crystal & symmetry & method & result \\
\hline
Pd6SnB2 & C2/m, monoclinic & r2SCAN & boron 2p occupation number per atom 2.3; B 2p-band center vs. EF (occupied states) -5.03 eV \\
CsBiCd2Br8 & C2/m, monoclinic & r²SCAN+rVV10 & cesium 5p occupation number per atom 6.0; occupied Cs 5p band center relative to the valence band maximum -6.77 eV; bismuth 6s occupation number per atom 2.0; occupied Bi 6s band center relative to the valence band maximum -9.60 eV; bismuth 6p occupation number per atom 2.0; cadmium 4d occupation number per atom 10 \\
LaIr2SnP & P4/nmm, tetragonal & r2SCAN & lanthanum 5d occupation number per atom 2.2; La 5d-band center vs. EF (occupied states) -2.86 eV; lanthanum 4f occupation number per atom 0.2; La 4f-band center vs. EF (occupied states) -1.93 eV; iridium 5d occupation number per atom 8.1; Ir 5d-band center vs. EF (occupied states) -2.84 eV \\
LaAlV2O8 & P-3m1, trigonal & r2SCAN & lanthanum 5d occupation number per atom 1.0; occupied La 5d band center relative to the valence band maximum -2.80 eV; lanthanum 4f occupation number per atom 0.2; occupied La 4f band center relative to the valence band maximum -1.68 eV; aluminum 3p occupation number per atom 0.6; occupied Al 3p band center relative to the valence band maximum -4.30 eV \\